Crystal, Space group, System, Theory, Result, observed
Cu3Sr2O5, "Immm, No. 71", -, PET-OMAD-S (machine-learned potential), cell volume per atom 12.2 Å^3/atom, -
TaTiSi2, "Pmm2, No. 25", -, GGA-PBEsol, lattice parameter a 3.516 Å; cell length b 3.772 Å; cell parameter along the c axis 4.496 Å; mass per unit volume 7.936 g/cm³; nearest-neighbor distance averaged over all atoms 2.586 Å, -
Ni6ZrHf, "P-6m2, No. 187", biaxially strained by -1.5% in the (10-10) plane, GGA-PBEsol, DOS within ~0.2 eV of EF 0.249 states/eV per atom; elastic strain energy 6.535 meV per atom; average in-plane stress (tensile positive) -5.554 GPa, -
Al4Se3S, "P3m1, No. 156", -, PBE+D3, cell volume per atom 24.3 Å^3/atom, -
PdPt7GeSi7, "Pm, No. 6", -, SevenNet-0 (machine-learned potential), GH 20.48 GPa; aggregate Young's modulus Y (VRH) 58.56 GPa; Hill-averaged Poisson ratio 0.430; longitudinal wave velocity of the polycrystalline aggregate 3.789 km/s; transverse sound velocity vt of the polycrystalline aggregate 1.330 km/s; Debye temperature derived from elastic moduli 180.1 K, -
NbBiLi2O6, "R3, No. 146", -, GGA-PBE, ΔHf -1.87 eV atom⁻¹, -
InBN2, P3m1, -, HSE06@PBE, calculated band gap 1.89 eV, -
HfSnO4, P4/mmm, at 8 GPa, r²SCAN, lattice parameter a 3.542 Å; cell parameter along the c axis 5.011 Å; mass per unit volume 9.540 g/cm³; nearest-neighbor distance averaged over all atoms 2.168 Å; shortest center-to-vertex distance in the Hf coordination polyhedron 2.167 Å; longest Hf bond length in the first coordination shell 2.167 Å, -
InSc2N3, "Immm, No. 71", -, GGA-PBEsol, cell volume per atom 11.7 Å^3/atom, -
zinc-blende SiGe, -, -, GGA-PBE, GH 55.32 GPa; aggregate Young's modulus Y (VRH) 133.1 GPa; ΔE (vs. R3 phase) -144.1 meV per atom; Hill-averaged Poisson ratio 0.203; Vickers hardness predicted by an empirical model 8.353 GPa, -
In2Ga2SSe3, P3m1, -, GGA-PBEsol, CBM effective mass 0.09 m_e, -
Nb3Ta2C2N3, "Amm2, No. 38", biaxially strained by +2% in the (001) plane, r²SCAN, cell volume per atom 11.4 Å^3/atom, -
TaLaMg2O6, "R-3, No. 148", -, GGA-PBE, "calculated direct gap Eg,dir 4.313 eV", -
Bi2Mg2Ca, "P-3m1, No. 164", biaxially strained by +0.5% in the (0001) plane, GGA-PBE, calculated band gap 0.50 eV, -
Pd2Ru3Ge2Si3, "Cmmm, No. 65", -, MACE-MPA-0 (machine-learned potential), cell volume per atom 13.7 Å^3/atom, -
ZnHgSe2, "P3m1, No. 156", applied [11-20]–[1-100] shear of +4.5%, MACE-MPA-0+D3(BJ) (machine-learned potential), elastic strain energy 2.107 meV per atom; shear stress component 0.586 GPa, -
Zr5C2N3, "R-3m, No. 166", -, MACE-MPA-0 (machine-learned potential), ΔHf -1.45 eV atom⁻¹, -
GeSi2O6, C222, -0.75% biaxial strain in the (001) plane, DFT-LDA, "calculated direct gap Eg,dir 5.283 eV", -
In4P3Sb, Cm, -, PET-OMat-S (machine-learned potential), cell volume per atom 28.8 Å^3/atom, -
C, Fd-3m, -2% biaxial strain in the (001) plane, DFT-LDA, calculated band gap 3.99 eV, "unstrained C (diamond, Fd-3m): band gap 5.4 eV (300 K)"
MgSi2, "R-3m, No. 166", uniaxial strain ∥ [0001]: -0.8%, CHGNet 0.3.0 (machine-learned potential), cell volume per atom 19.4 Å^3/atom, -
RhIr3, "C2/m, No. 12", -, r²SCAN, DOS within ~0.2 eV of EF 0.922 states/eV per atom, -
Al2PSb, "R3m, No. 160", under an applied pressure of 8 GPa, PBE+D3(BJ), cell volume per atom 22.1 Å^3/atom, -
MgPbSe2, R3m, -, PET-MAD-S 1.6 (machine-learned potential), ΔHf -0.93 eV atom⁻¹, -
ZnSiP2, P3m1, -, GGA-PBEsol, DOS within ~0.2 eV of EF 0.233 states/eV per atom; average band velocity magnitude at EF 3.813 10⁵ m/s, -
In4Se3S, "P3m1, No. 156", -, r2SCAN+D3(BJ), calculated band gap 0.94 eV, -
Na2CuBr3, P-3m1, -, PBE+D3(BJ), ΔHf -1.33 eV atom⁻¹, -
CaSrPI, "Pmm2, No. 25", under an applied pressure of 4.5 GPa, HSE, "calculated direct gap Eg,dir 1.898 eV", -
ZrCa2GeO6, "Amm2, No. 38", -, PBE0@PBE, calculated band gap 5.37 eV, -
SnPbI4, "R-3m, No. 166", biaxially strained by +0.5% in the (0001) plane, rev-vdW-DF2, cell volume per atom 41.9 Å^3/atom, -
AlInO3, -, "nanosheet, same cell size and shape as GaAlO3", PET-OMat-S (machine-learned potential), lowest zone-centre optic mode frequency (negative when imaginary) 17.20 cm⁻¹, -
AgAu, "Pmmn, No. 59", -, MACE-MPA-0 (machine-learned potential), cell volume per atom 18.0 Å^3/atom, -